Relaxed structures from a DFT study of Ni on Si's site at the Si core of the basal 90° Shockley partial in SiC (P63mc)

They can include metastable forms and reference structures, such as a clean host or a free molecule. Learned potentials proposed many of the starting structures, and made any amorphous part.

The defect in the dipole's cell (C448NiSi447, net moment 2 μB), relaxed in r2SCAN:
896
Lattice="19.5304 -20.1947 -1.4829 17.7455 20.1947 1.5496 0 0 12.3107" pbc="T T T"
C 7.012 -2.978 -0.085
Si 5.334 -2.253 -0.106
C 19.103 -17.97 -0.038
Si 20.901 -17.346 -0.038
C 20.984 -15.452 -0.013
C 15.689 -15.425 -0.015
Si 17.463 -14.802 -0.01
Si 22.776 -14.827 -0.006
C 17.499 -12.909 0.013
C 22.814 -12.922 0.021
Si 15.737 -12.276 0.015
Si 21.041 -12.287 0.02
Si 26.388 -12.314 0.045
C 10.43 -10.414 0.028
C 15.737 -10.397 0.035
C 21.052 -10.391 0.04
Si 13.965 -9.779 0.036
Si 19.273 -9.76 0.041
Si 24.618 -9.747 0.049
C 8.65 -7.95 0.007
C 29.972 -7.824 0.049
Si 10.422 -7.355 0.04
C 31.812 -5.316 0.023
Si 6.936 -4.851 -0.034
Si 28.179 -4.574 0.035
C 33.736 -2.811 -0.013
C 28.169 -2.601 0
Si 31.968 -2.15 -0.026
C 26.398 -10.396 0.051
C 13.943 -7.9 0.053
C 19.251 -7.864 0.062
C 24.615 -7.83 0.065
Si 15.698 -7.259 0.062
Si 21.023 -7.231 0.067
Si 26.399 -7.177 0.066
C 10.414 -5.506 0.062
C 15.646 -5.375 0.087
C 20.969 -5.339 0.089
C 26.383 -5.255 0.08
Si 12.141 -4.818 0.086
Si 17.393 -4.728 0.092
Si 22.738 -4.693 0.096
C 12.085 -2.933 0.133
C 17.278 -2.835 0.117
C 22.621 -2.799 0.127
Si 15.482 -2.219 0.126
Si 20.793 -2.188 0.122
Si 26.225 -2.074 0.133
C 20.576 -0.304 0.142
Si 18.769 0.321 0.131
Si 10.322 -2.406 0.156
C 15.255 -0.334 0.154
Si 13.428 0.279 0.198
Si 24.047 0.37 0.199
C 25.841 -0.219 0.303
C 9.898 -0.572 0.451
C 8.31 -0.558 1.1
C 29.621 -0.194 1.302
C 4.438 -2.874 1.444
Si 7.891 -2.39 1.441
Si 2.714 -2.213 1.444
C 2.931 -0.318 1.407
Si 4.76 0.293 1.362
Si 31.411 0.386 1.423
C 4.938 2.184 1.427
Si 6.778 2.768 1.436
Si 18.245 -17.333 1.504
C 23.657 -15.471 1.529
C 18.328 -15.442 1.525
Si 14.833 -14.777 1.528
Si 20.11 -14.813 1.53
Si 7.769 -7.348 1.539
C 7.781 -5.492 1.52
C 30.999 -2.758 1.526
Si 34.669 -2.185 1.52
Si 29.209 -2.05 1.499
C 34.88 -0.292 1.485
Si 36.684 0.333 1.496
C 31.586 2.275 1.497
Si 33.36 2.882 1.51
Si 28.165 3.022 1.527
C 6.819 4.677 1.493
C 28.178 4.87 1.544
Si 29.948 5.451 1.54
C 12.203 9.778 1.547
Si 10.427 10.439 1.541
Si 15.774 10.407 1.547
C 15.799 12.309 1.525
C 21.101 12.283 1.526
Si 17.584 12.93 1.52
Si 22.873 12.888 1.533
Si 12.241 12.975 1.524
C 17.644 14.823 1.498
C 22.909 14.765 1.508
Si 14.099 15.485 1.497
Si 19.435 15.451 1.491
C 19.555 17.348 1.462
Si 17.811 17.995 1.464
C 14.857 -12.894 1.55
C 20.151 -12.914 1.554
C 25.488 -12.945 1.576
Si 13.091 -12.271 1.553
Si 18.383 -12.283 1.555
Si 23.712 -12.295 1.566
C 13.089 -10.405 1.57
C 18.389 -10.394 1.576
C 23.725 -10.389 1.583
Si 11.314 -9.805 1.569
Si 16.614 -9.765 1.577
Si 21.942 -9.755 1.583
Si 27.29 -9.746 1.593
C 11.305 -7.944 1.578
C 16.589 -7.875 1.598
C 21.928 -7.851 1.602
C 27.295 -7.818 1.601
Si 13.056 -7.297 1.594
Si 18.353 -7.243 1.604
Si 23.707 -7.209 1.607
Si 29.079 -7.17 1.588
C 13.021 -5.424 1.62
C 18.296 -5.355 1.627
C 23.665 -5.31 1.628
C 29.092 -5.235 1.575
Si 9.544 -4.915 1.602
Si 14.754 -4.752 1.63
Si 20.054 -4.714 1.633
Si 30.924 -4.659 1.56
Si 25.445 -4.645 1.631
C 10.51 2.086 1.648
C 26.43 2.391 1.642
Si 12.303 2.769 1.647
Si 17.7 2.836 1.642
Si 22.986 2.877 1.65
C 12.236 4.672 1.604
C 17.614 4.725 1.614
C 22.92 4.762 1.617
Si 8.626 5.288 1.56
Si 14.019 5.331 1.604
Si 19.378 5.364 1.612
Si 24.663 5.432 1.601
C 8.635 7.22 1.554
C 13.989 7.239 1.578
C 19.338 7.257 1.59
C 24.642 7.303 1.583
C 29.954 7.321 1.561
Si 12.202 7.864 1.568
Si 17.557 7.879 1.579
Si 22.868 7.895 1.587
Si 28.18 7.922 1.566
C 17.549 9.77 1.552
C 22.857 9.767 1.57
Si 21.091 10.398 1.556
Si 26.399 10.382 1.572
C 9.559 -3.085 1.666
C 14.653 -2.859 1.663
C 19.934 -2.821 1.657
C 25.351 -2.745 1.669
Si 12.869 -2.26 1.682
Si 18.126 -2.202 1.657
Si 23.487 -2.156 1.671
C 17.92 -0.317 1.672
C 23.219 -0.279 1.724
Si 16.106 0.308 1.684
Si 21.418 0.338 1.685
C 15.938 2.201 1.651
C 21.249 2.228 1.65
C 12.578 -0.377 1.764
Si 10.706 0.187 1.891
Si 26.623 0.545 1.885
Si 7.493 0.207 2.746
Si 28.832 0.549 2.806
C 5.62 -0.359 2.873
C 19.103 -17.97 3.04
Si 20.901 -17.346 3.04
Si 6.937 -4.849 3.044
C 7.013 -2.977 2.993
Si 5.334 -2.252 2.971
C 32.237 -0.263 2.975
Si 2.073 0.321 2.955
Si 34.036 0.349 3.019
C 7.685 2.106 2.966
C 2.241 2.212 2.979
C 34.205 2.239 3.046
C 29.008 2.395 3.044
Si 4.056 2.826 2.974
Si 30.767 2.944 3.044
Si 5.93 5.333 3.033
C 14.975 14.841 3.039
C 20.289 14.81 3.035
Si 22.07 15.424 3.037
Si 16.777 15.466 3.033
C 16.895 17.363 3.008
C 20.984 -15.452 3.065
C 15.689 -15.425 3.062
Si 17.463 -14.802 3.068
Si 22.776 -14.827 3.072
C 17.499 -12.908 3.09
C 22.814 -12.922 3.099
Si 15.736 -12.276 3.092
Si 21.041 -12.287 3.098
Si 26.388 -12.314 3.122
C 10.429 -10.414 3.105
C 15.737 -10.397 3.112
C 21.052 -10.391 3.118
C 26.398 -10.396 3.128
Si 13.964 -9.779 3.113
Si 19.273 -9.76 3.119
Si 24.619 -9.747 3.126
C 8.653 -7.949 3.083
C 13.943 -7.9 3.131
C 19.251 -7.864 3.139
C 24.615 -7.83 3.142
C 29.971 -7.824 3.127
Si 10.424 -7.355 3.116
Si 15.698 -7.259 3.14
Si 21.023 -7.231 3.145
Si 26.399 -7.177 3.143
C 10.415 -5.506 3.139
C 31.812 -5.316 3.101
Si 28.179 -4.574 3.113
C 33.736 -2.811 3.065
C 28.169 -2.601 3.078
Si 31.968 -2.15 3.052
Si 9.544 2.693 3.138
C 9.527 4.627 3.117
C 14.934 4.71 3.149
C 25.544 4.834 3.141
C 30.812 4.817 3.073
Si 11.319 5.297 3.132
Si 16.708 5.353 3.146
Si 27.299 5.468 3.094
C 11.309 7.221 3.109
C 16.669 7.251 3.121
C 21.994 7.271 3.131
C 27.293 7.328 3.104
Si 9.529 7.866 3.093
Si 14.882 7.873 3.113
Si 20.218 7.887 3.125
Si 25.517 7.915 3.119
C 9.535 9.789 3.081
C 14.875 9.772 3.087
C 20.204 9.77 3.098
C 25.51 9.776 3.112
Si 13.1 10.417 3.082
Si 18.433 10.405 3.09
Si 23.736 10.389 3.107
C 13.124 12.329 3.066
C 18.456 12.301 3.063
C 23.741 12.262 3.078
Si 14.917 12.945 3.059
Si 20.233 12.921 3.057
C 15.646 -5.375 3.164
C 20.969 -5.339 3.167
C 26.383 -5.255 3.158
Si 12.142 -4.818 3.163
Si 17.393 -4.728 3.17
Si 22.738 -4.693 3.174
C 12.086 -2.933 3.21
C 17.278 -2.835 3.195
C 22.621 -2.799 3.205
Si 10.323 -2.405 3.233
Si 15.482 -2.219 3.204
Si 20.793 -2.187 3.199
Si 26.225 -2.074 3.211
C 15.255 -0.334 3.231
C 20.576 -0.304 3.219
Si 18.77 0.322 3.209
C 13.245 2.171 3.199
C 18.605 2.215 3.186
C 23.866 2.261 3.195
Si 15.019 2.818 3.184
Si 20.356 2.851 3.184
Si 25.569 2.972 3.179
C 20.275 4.738 3.156
Si 22.029 5.384 3.152
Si 13.428 0.279 3.276
Si 24.046 0.371 3.276
C 25.841 -0.219 3.381
C 9.898 -0.572 3.528
C 8.311 -0.557 4.177
C 29.621 -0.194 4.38
Si 4.759 0.293 4.44
C 4.438 -2.874 4.522
Si 7.893 -2.389 4.518
Si 2.714 -2.214 4.523
C 2.931 -0.318 4.485
Si 31.411 0.386 4.501
C 4.938 2.184 4.505
Si 6.778 2.768 4.514
C 19.554 17.352 4.54
Si 17.81 17.996 4.542
C 18.007 19.892 4.517
Si 18.245 -17.334 4.582
C 23.657 -15.471 4.607
C 18.328 -15.442 4.603
Si 14.833 -14.777 4.605
Si 20.11 -14.813 4.608
C 14.857 -12.894 4.628
C 20.151 -12.914 4.632
Si 13.091 -12.271 4.63
Si 18.383 -12.283 4.633
Si 23.712 -12.295 4.644
C 13.089 -10.405 4.647
Si 11.314 -9.805 4.647
Si 7.775 -7.345 4.614
C 7.785 -5.49 4.597
Si 30.924 -4.659 4.638
C 30.999 -2.758 4.604
Si 34.67 -2.186 4.598
Si 29.209 -2.05 4.576
C 34.88 -0.292 4.563
Si 36.684 0.332 4.574
C 31.586 2.275 4.575
Si 33.36 2.882 4.587
Si 28.165 3.022 4.605
C 6.819 4.677 4.57
C 28.178 4.87 4.621
Si 8.626 5.288 4.638
Si 29.948 5.452 4.618
C 8.635 7.22 4.631
C 29.953 7.321 4.639
Si 12.202 7.865 4.646
Si 28.178 7.923 4.644
C 12.203 9.779 4.625
C 17.532 9.773 4.624
Si 10.427 10.439 4.619
Si 15.765 10.409 4.622
Si 21.084 10.413 4.641
Si 26.397 10.384 4.647
C 15.795 12.311 4.601
C 21.1 12.292 4.596
Si 17.58 12.935 4.596
Si 22.873 12.893 4.609
Si 12.24 12.975 4.603
C 17.642 14.827 4.575
C 22.91 14.768 4.585
Si 14.099 15.485 4.576
Si 19.433 15.456 4.567
C 25.488 -12.945 4.654
C 18.389 -10.394 4.653
C 23.725 -10.389 4.661
Si 16.614 -9.765 4.655
Si 21.942 -9.755 4.661
Si 27.29 -9.746 4.671
C 11.304 -7.944 4.656
C 16.589 -7.875 4.675
C 21.928 -7.851 4.68
C 27.295 -7.818 4.678
Si 13.056 -7.297 4.672
Si 18.353 -7.243 4.681
Si 23.707 -7.209 4.685
Si 29.079 -7.17 4.666
C 13.021 -5.423 4.698
C 18.296 -5.355 4.704
C 23.665 -5.31 4.706
C 29.092 -5.235 4.653
Si 9.547 -4.914 4.679
Si 14.754 -4.752 4.708
Si 20.054 -4.714 4.71
Si 25.445 -4.645 4.709
C 9.56 -3.084 4.743
C 14.653 -2.859 4.74
C 19.934 -2.821 4.735
C 25.351 -2.745 4.747
Si 18.126 -2.202 4.735
Si 23.486 -2.156 4.748
C 17.92 -0.317 4.749
C 10.51 2.086 4.725
C 15.938 2.202 4.729
C 21.249 2.229 4.727
C 26.429 2.392 4.719
Si 12.303 2.769 4.725
Si 17.701 2.837 4.72
Si 22.986 2.879 4.727
C 12.236 4.672 4.681
C 17.613 4.726 4.691
C 22.919 4.764 4.695
Si 14.019 5.331 4.681
Si 19.378 5.366 4.69
Si 24.661 5.435 4.679
C 13.989 7.239 4.655
C 19.336 7.261 4.666
C 24.638 7.305 4.662
Si 17.554 7.883 4.657
Si 22.864 7.902 4.668
C 22.85 9.774 4.652
Si 12.869 -2.259 4.759
C 12.578 -0.377 4.841
C 23.218 -0.278 4.801
Si 16.106 0.309 4.761
Si 21.418 0.338 4.762
Si 10.706 0.187 4.968
Si 26.623 0.546 4.962
Si 7.493 0.207 5.824
Si 28.832 0.549 5.884
Si 5.335 -2.254 6.049
C 5.62 -0.359 5.951
Si 2.073 0.32 6.032
C 7.685 2.106 6.044
C 19.103 -17.971 6.118
Si 20.901 -17.346 6.117
C 20.984 -15.452 6.143
C 15.689 -15.425 6.14
Si 17.462 -14.802 6.145
Si 22.776 -14.827 6.15
Si 6.942 -4.847 6.121
C 7.015 -2.975 6.07
C 33.736 -2.811 6.143
Si 31.968 -2.15 6.129
C 32.237 -0.263 6.053
Si 34.036 0.349 6.097
C 2.241 2.212 6.056
C 34.205 2.239 6.124
C 29.008 2.396 6.121
Si 4.056 2.826 6.052
Si 30.767 2.944 6.122
Si 5.93 5.333 6.11
C 20.145 9.767 6.134
C 13.124 12.329 6.144
C 18.45 12.305 6.136
C 23.751 12.269 6.15
Si 14.918 12.945 6.139
Si 20.231 12.92 6.124
C 14.975 14.841 6.118
C 20.287 14.815 6.109
Si 22.072 15.423 6.115
Si 16.778 15.465 6.112
C 16.896 17.363 6.087
C 17.499 -12.908 6.168
C 22.814 -12.922 6.177
Si 15.736 -12.276 6.17
Si 21.041 -12.287 6.175
Si 26.388 -12.314 6.2
C 10.43 -10.414 6.183
C 15.737 -10.397 6.189
C 21.052 -10.391 6.195
C 26.398 -10.396 6.206
Si 13.964 -9.779 6.19
Si 19.273 -9.76 6.197
Si 24.619 -9.747 6.204
C 8.652 -7.948 6.162
C 13.943 -7.9 6.208
C 19.251 -7.864 6.217
C 24.615 -7.83 6.22
C 29.972 -7.824 6.205
Si 10.424 -7.355 6.195
Si 15.698 -7.259 6.217
Si 21.022 -7.231 6.222
Si 26.399 -7.177 6.221
C 10.415 -5.505 6.217
C 15.646 -5.375 6.242
C 20.969 -5.339 6.244
C 26.383 -5.255 6.236
C 31.812 -5.316 6.179
Si 12.142 -4.818 6.241
Si 17.393 -4.728 6.247
Si 28.179 -4.574 6.19
C 28.169 -2.601 6.156
Si 9.544 2.693 6.216
C 9.527 4.627 6.195
C 14.934 4.709 6.227
C 20.274 4.737 6.233
C 25.543 4.835 6.218
C 30.812 4.817 6.15
Si 11.319 5.297 6.21
Si 16.707 5.352 6.224
Si 22.027 5.386 6.23
Si 27.299 5.469 6.172
C 11.309 7.221 6.187
C 16.667 7.251 6.198
C 21.989 7.276 6.212
C 27.292 7.329 6.182
Si 9.529 7.866 6.171
Si 14.881 7.873 6.191
Si 20.212 7.89 6.217
Si 25.515 7.917 6.197
C 9.535 9.789 6.159
C 14.876 9.773 6.167
C 25.511 9.777 6.19
Si 13.1 10.417 6.162
Si 18.414 10.413 6.163
Si 23.73 10.403 6.186
Si 22.738 -4.693 6.251
C 12.086 -2.933 6.288
C 17.278 -2.835 6.272
C 22.621 -2.799 6.282
Si 10.323 -2.405 6.311
Si 15.483 -2.219 6.281
Si 20.793 -2.187 6.277
Si 26.225 -2.074 6.288
C 15.255 -0.334 6.309
C 20.576 -0.304 6.296
Si 18.769 0.322 6.286
C 13.245 2.171 6.277
C 18.605 2.214 6.263
C 23.866 2.261 6.272
Si 15.018 2.818 6.262
Si 20.356 2.851 6.261
Si 25.568 2.972 6.256
Si 13.428 0.279 6.354
Si 24.047 0.37 6.353
C 25.841 -0.219 6.458
C 9.898 -0.572 6.606
C 8.311 -0.557 7.256
C 29.621 -0.194 7.457
Si 4.76 0.292 7.517
C 4.438 -2.877 7.6
Si 7.892 -2.389 7.597
Si 2.715 -2.216 7.6
C 2.932 -0.32 7.562
C 34.88 -0.292 7.641
Si 31.411 0.386 7.578
C 4.938 2.183 7.582
Si 6.778 2.768 7.592
C 6.819 4.677 7.648
C 21.125 12.334 7.644
Si 19.436 15.448 7.647
C 19.555 17.347 7.619
Si 17.812 17.994 7.62
C 18.007 19.89 7.594
Si 18.245 -17.334 7.659
C 23.657 -15.471 7.685
C 18.328 -15.442 7.681
Si 14.833 -14.777 7.683
Si 20.11 -14.813 7.685
C 14.857 -12.894 7.705
C 20.151 -12.914 7.709
C 25.487 -12.945 7.731
Si 13.092 -12.271 7.708
Si 18.383 -12.283 7.711
Si 23.712 -12.295 7.721
C 13.089 -10.405 7.725
C 18.389 -10.394 7.731
C 23.725 -10.389 7.738
Si 11.315 -9.805 7.725
Si 16.614 -9.765 7.733
Si 21.942 -9.755 7.739
Si 27.29 -9.746 7.749
C 11.304 -7.944 7.734
Si 7.774 -7.345 7.696
Si 13.056 -7.297 7.749
Si 29.079 -7.17 7.743
C 7.785 -5.49 7.676
C 29.092 -5.235 7.73
Si 30.924 -4.659 7.715
C 30.999 -2.758 7.682
Si 34.67 -2.186 7.676
Si 29.208 -2.05 7.654
Si 36.684 0.331 7.652
C 31.586 2.275 7.653
Si 33.36 2.881 7.665
Si 28.165 3.022 7.682
C 28.178 4.87 7.698
Si 8.626 5.288 7.715
Si 29.948 5.451 7.695
C 8.635 7.22 7.709
C 13.989 7.239 7.733
C 19.331 7.247 7.746
C 24.64 7.306 7.741
C 29.954 7.321 7.716
Si 12.202 7.864 7.724
Si 17.554 7.877 7.734
Si 28.179 7.923 7.721
C 12.203 9.778 7.704
C 17.538 9.768 7.706
Si 10.427 10.439 7.697
Si 15.768 10.406 7.703
Ni 21.082 10.389 7.717
Si 26.399 10.383 7.728
C 15.798 12.309 7.68
Si 17.584 12.93 7.675
Si 22.889 12.89 7.684
Si 12.241 12.975 7.681
C 17.645 14.823 7.655
C 22.919 14.771 7.662
Si 14.099 15.485 7.654
C 16.589 -7.875 7.753
C 21.928 -7.851 7.758
C 27.295 -7.818 7.756
Si 18.353 -7.243 7.759
Si 23.707 -7.209 7.763
C 13.021 -5.423 7.776
C 18.296 -5.355 7.782
C 23.665 -5.31 7.783
Si 9.546 -4.914 7.758
Si 14.754 -4.752 7.786
Si 20.054 -4.714 7.788
Si 25.445 -4.645 7.786
C 9.56 -3.084 7.822
C 14.653 -2.859 7.818
C 19.934 -2.821 7.813
C 25.351 -2.745 7.825
Si 12.869 -2.26 7.837
Si 18.126 -2.202 7.812
Si 23.487 -2.157 7.826
C 17.92 -0.317 7.827
Si 16.106 0.308 7.839
Si 21.418 0.337 7.84
C 10.509 2.086 7.803
C 15.936 2.2 7.806
C 21.248 2.228 7.805
C 26.43 2.391 7.796
Si 12.303 2.769 7.802
Si 17.699 2.834 7.798
Si 22.986 2.876 7.804
C 12.236 4.672 7.759
C 17.611 4.722 7.769
C 22.919 4.761 7.771
Si 14.019 5.331 7.759
Si 19.375 5.359 7.766
Si 24.66 5.433 7.757
Si 22.854 7.9 7.754
C 22.918 9.769 7.755
C 12.578 -0.377 7.919
C 23.219 -0.279 7.878
Si 10.706 0.186 8.046
Si 26.623 0.545 8.04
Si 7.493 0.207 8.902
C 5.62 -0.36 9.028
Si 28.832 0.549 8.961
C 7.013 -2.978 9.148
Si 5.334 -2.254 9.127
C 32.237 -0.263 9.131
Si 2.074 0.32 9.11
C 7.685 2.105 9.122
C 2.241 2.212 9.134
Si 4.056 2.826 9.129
C 19.103 -17.971 9.195
Si 20.901 -17.346 9.195
C 20.984 -15.452 9.22
C 15.689 -15.425 9.218
Si 17.463 -14.802 9.223
Si 22.776 -14.827 9.227
C 17.499 -12.908 9.246
Si 15.737 -12.276 9.248
C 8.653 -7.949 9.242
Si 6.937 -4.851 9.199
C 33.736 -2.812 9.221
C 28.169 -2.601 9.233
Si 31.968 -2.15 9.207
Si 34.036 0.349 9.174
C 34.205 2.239 9.201
C 29.008 2.395 9.198
Si 30.767 2.944 9.199
C 30.812 4.817 9.228
Si 5.93 5.333 9.188
Si 27.3 5.468 9.249
Si 9.529 7.866 9.249
C 9.535 9.789 9.237
C 14.877 9.771 9.246
Si 13.102 10.416 9.24
Si 18.439 10.394 9.228
C 13.125 12.329 9.222
C 18.461 12.289 9.214
C 23.75 12.266 9.237
Si 14.919 12.944 9.216
Si 20.241 12.892 9.209
C 14.976 14.84 9.196
C 20.295 14.795 9.186
Si 22.075 15.419 9.191
Si 16.779 15.463 9.189
C 16.895 17.361 9.164
C 22.814 -12.922 9.254
Si 21.041 -12.287 9.253
Si 26.388 -12.314 9.278
C 10.435 -10.415 9.263
C 15.737 -10.397 9.267
C 21.052 -10.391 9.273
C 26.398 -10.396 9.284
Si 13.964 -9.779 9.268
Si 19.272 -9.76 9.274
Si 24.618 -9.747 9.282
C 13.943 -7.9 9.286
C 19.251 -7.864 9.294
C 24.615 -7.83 9.298
C 29.972 -7.824 9.283
Si 10.424 -7.354 9.273
Si 15.698 -7.259 9.295
Si 21.022 -7.231 9.3
Si 26.398 -7.177 9.299
C 10.415 -5.506 9.296
C 15.646 -5.375 9.32
C 20.969 -5.339 9.322
C 26.383 -5.255 9.313
C 31.812 -5.317 9.257
Si 12.142 -4.818 9.319
Si 17.393 -4.728 9.325
Si 22.738 -4.693 9.329
Si 28.179 -4.574 9.268
C 17.278 -2.836 9.35
C 18.604 2.212 9.341
C 23.866 2.26 9.349
Si 9.544 2.693 9.293
Si 15.018 2.817 9.34
Si 20.356 2.848 9.339
Si 25.569 2.971 9.333
C 9.527 4.627 9.273
C 14.933 4.709 9.305
C 20.273 4.733 9.311
C 25.544 4.833 9.295
Si 11.319 5.297 9.288
Si 16.707 5.35 9.302
Si 22.03 5.376 9.308
C 11.309 7.22 9.265
C 16.668 7.249 9.277
C 21.994 7.258 9.291
C 27.295 7.328 9.259
Si 14.882 7.871 9.27
Si 20.214 7.856 9.284
Si 25.521 7.917 9.275
C 20.183 9.707 9.3
C 25.527 9.776 9.276
Si 23.753 10.397 9.276
C 12.086 -2.933 9.366
C 22.621 -2.799 9.36
Si 10.323 -2.406 9.389
Si 15.482 -2.219 9.359
Si 20.793 -2.188 9.354
Si 26.225 -2.075 9.366
C 15.255 -0.335 9.386
C 20.576 -0.304 9.374
Si 13.428 0.278 9.431
Si 18.769 0.321 9.364
Si 24.047 0.37 9.431
C 13.244 2.17 9.355
C 25.841 -0.219 9.536
C 9.898 -0.572 9.684
C 8.31 -0.558 10.333
C 29.621 -0.194 10.535
C 2.931 -0.32 10.64
Si 4.76 0.292 10.595
Si 18.245 -17.334 10.736
C 4.438 -2.876 10.677
Si 7.891 -2.391 10.674
Si 2.714 -2.216 10.677
Si 29.208 -2.05 10.732
C 34.88 -0.292 10.718
Si 36.684 0.332 10.729
Si 31.411 0.386 10.656
C 4.938 2.183 10.66
C 31.586 2.275 10.73
Si 6.778 2.768 10.669
Si 33.36 2.881 10.743
C 6.819 4.676 10.726
C 17.646 14.819 10.73
C 22.91 14.763 10.741
Si 19.437 15.443 10.724
Si 14.099 15.485 10.731
C 19.556 17.343 10.694
Si 17.812 17.992 10.697
C 18.008 19.889 10.672
C 23.657 -15.471 10.762
C 18.328 -15.442 10.758
Si 14.833 -14.777 10.761
Si 20.11 -14.813 10.763
C 14.857 -12.894 10.783
C 20.151 -12.914 10.787
C 25.487 -12.945 10.809
Si 13.092 -12.272 10.786
Si 18.383 -12.283 10.788
Si 23.712 -12.295 10.799
C 13.091 -10.405 10.804
C 18.389 -10.394 10.809
C 23.725 -10.389 10.816
Si 11.317 -9.805 10.804
Si 16.614 -9.765 10.81
Si 21.942 -9.755 10.816
Si 27.29 -9.746 10.826
C 11.305 -7.944 10.813
C 16.589 -7.875 10.831
C 21.928 -7.851 10.835
C 27.295 -7.818 10.834
Si 7.769 -7.348 10.773
Si 13.056 -7.297 10.828
Si 18.353 -7.243 10.837
Si 23.707 -7.209 10.84
Si 29.078 -7.17 10.821
C 7.782 -5.493 10.754
C 29.092 -5.235 10.808
Si 9.544 -4.916 10.835
Si 30.924 -4.659 10.793
C 30.999 -2.758 10.759
Si 34.67 -2.186 10.753
Si 28.166 3.021 10.76
C 12.236 4.672 10.837
C 17.611 4.72 10.847
C 28.178 4.869 10.776
Si 8.626 5.287 10.793
Si 14.019 5.331 10.837
Si 19.376 5.353 10.848
Si 24.663 5.431 10.834
Si 29.948 5.451 10.773
C 8.635 7.22 10.787
C 13.989 7.239 10.811
C 19.332 7.239 10.83
C 24.644 7.301 10.817
C 29.955 7.32 10.794
Si 12.202 7.864 10.802
Si 17.557 7.874 10.813
Si 22.87 7.892 10.82
Si 28.181 7.922 10.799
C 12.204 9.778 10.782
C 17.549 9.766 10.787
C 22.867 9.764 10.808
Si 10.428 10.439 10.775
Si 15.774 10.406 10.779
Si 21.102 10.387 10.782
Si 26.407 10.383 10.809
C 15.801 12.308 10.757
C 21.105 12.274 10.758
Si 17.588 12.925 10.751
Si 22.875 12.887 10.766
Si 12.241 12.975 10.758
C 13.021 -5.424 10.854
C 18.296 -5.355 10.86
C 23.665 -5.31 10.861
Si 14.754 -4.752 10.863
Si 20.054 -4.714 10.866
Si 25.445 -4.645 10.864
C 9.559 -3.085 10.899
C 14.653 -2.859 10.896
C 19.935 -2.821 10.89
C 25.351 -2.745 10.902
Si 12.869 -2.26 10.915
Si 18.126 -2.202 10.89
Si 23.487 -2.157 10.904
C 17.92 -0.317 10.905
Si 16.106 0.307 10.917
Si 21.418 0.337 10.918
C 10.51 2.085 10.881
C 15.936 2.199 10.884
C 21.248 2.227 10.883
C 26.43 2.391 10.874
Si 12.303 2.769 10.88
Si 17.699 2.833 10.875
Si 22.987 2.875 10.883
C 22.921 4.758 10.85
C 12.578 -0.377 10.997
C 23.219 -0.279 10.956
Si 10.706 0.186 11.124
Si 26.623 0.545 11.118
Si 7.493 0.207 11.979
Si 28.832 0.549 12.039
C 5.62 -0.359 12.106
C 32.237 -0.263 12.208
Si 2.073 0.32 12.187
C 7.685 2.105 12.199
C 2.241 2.212 12.211
Si 4.056 2.826 12.207
C 16.896 17.361 12.241
Si 34.036 0.349 12.252
C 34.205 2.239 12.279
C 29.008 2.395 12.276
Si 30.767 2.944 12.277
C 30.812 4.817 12.306
Si 5.929 5.333 12.266
Si 27.3 5.467 12.327
C 11.309 7.22 12.342
C 27.295 7.328 12.337
Si 9.529 7.866 12.326
Si 14.883 7.872 12.347
C 9.535 9.789 12.314
C 14.881 9.771 12.323
C 20.208 9.763 12.333
C 25.515 9.775 12.346
Si 13.103 10.417 12.317
Si 18.44 10.401 12.319
Si 23.742 10.386 12.341
C 13.126 12.329 12.299
C 18.459 12.296 12.296
C 23.742 12.26 12.312
Si 14.92 12.944 12.293
Si 20.236 12.913 12.291
C 14.976 14.84 12.272
C 20.291 14.803 12.269
Si 22.072 15.421 12.27
Si 16.78 15.463 12.266
C 13.244 2.17 12.432
C 18.604 2.213 12.419
C 23.866 2.26 12.428
Si 9.544 2.693 12.371
Si 15.018 2.817 12.418
Si 20.357 2.848 12.417
Si 25.569 2.971 12.412
C 9.527 4.627 12.35
C 14.934 4.709 12.383
C 20.276 4.732 12.391
C 25.545 4.833 12.374
Si 11.319 5.297 12.366
Si 16.708 5.351 12.38
Si 22.03 5.38 12.384
C 16.668 7.25 12.355
C 21.995 7.266 12.362
Si 20.218 7.879 12.356
Si 25.52 7.914 12.351
C 18.007 19.891 13.75
